{"formula": "CuLi2As", "sg": "F-43m", "xc": "DFT-r2SCAN", "calculated density [g/cm^3]": 4.84, "energy relative to competing phases [meV/atom]": 48, "cohesive energy Ec [eV atom⁻¹]": 3.02}
{"formula": "Ni4ScP2", "sg": "P42/mnm", "xc": "DFT-PBEsol", "calculated density [g/cm^3]": 6.84, "N(EF) [per eV per atom]": 0.67}
{"formula": "Al2Li3", "sg": "R-3m", "xc": "DFT-r2SCAN", "calculated density [g/cm^3]": 1.53, "energy relative to competing phases [meV/atom]": -8, "cohesive energy Ec [eV atom⁻¹]": 2.58, "N(EF) [per eV per atom]": 0.19}
{"formula": "Ni3Rb2Se4", "sg": "Fmmm", "xc": "DFT-r2SCAN", "calculated density [g/cm^3]": 4.90, "energy relative to competing phases [meV/atom]": -53, "cohesive energy Ec [eV atom⁻¹]": 3.60}
{"formula": "Sn5Co5Pa4Th", "sg": "I-4", "xc": "DFT-r2SCAN", "calculated density [g/cm^3]": 10.47, "energy relative to competing phases [meV/atom]": 7, "cohesive energy Ec [eV atom⁻¹]": 5.15, "N(EF) [per eV per atom]": 0.65}
{"formula": "PbSr3S4", "sg": "P4/mmm", "xc": "DFT-r2SCAN", "calculated density [g/cm^3]": 4.54, "energy relative to competing phases [meV/atom]": 5, "cohesive energy Ec [eV atom⁻¹]": 4.52}
{"formula": "ScCuSrS3", "sg": "Cmcm", "xc": "DFT-r2SCAN", "calculated density [g/cm^3]": 4.03, "energy relative to competing phases [meV/atom]": -46, "cohesive energy Ec [eV atom⁻¹]": 4.96}
{"formula": "InAg2Y2", "sg": "I4/mmm", "xc": "DFT-r2SCAN", "calculated density [g/cm^3]": 7.27, "energy relative to competing phases [meV/atom]": 14, "cohesive energy Ec [eV atom⁻¹]": 3.71, "N(EF) [per eV per atom]": 0.50}